Computed values

r2SCAN on HSE06 geometries gives a vacancy of Ga in zinc-blende GaAs [F-43m] (charge -1, spin 1, about C3v symmetry, nucleus: As with 4 Ga at 2.45 to 2.48 Å, 4.13 Å from the atom with the most spin, mean of 6 alike) (remark: probably depends on the cell's size) an arsenic-75 quadrupolar coupling constant CQ of 11.9 MHz and a site spin magnetisation (Voronoi-cell integration) of 0.044 electrons.